First-principles data

* Si4TaWZr2 [Pm, #6]: DFT (LDA) mean bond length between the Ta site and its 7 nearest neighbours 2.661 Å
* Si4TaTi2Zr [Pm, #6]: DFT (PBEsol) mean bond length between the Ta site and its 7 nearest neighbours 2.649 Å
* Si4TaTi3 [Pm, #6]: DFT (PBEsol) mean bond length between the Ta site and its 7 nearest neighbours 2.630 Å
* Si2TaZr [P2_1/m, #11]: DFT (PBEsol) mean bond length between the Ta site and its 7 nearest neighbours 2.680 Å